Task: estimate the PBE result for a (0001) slab of rhombohedral Ag1 Cu3 O2 (R-3m) (12.5 Å thick).
Answer: E_vac − E_VBM 5.31 eV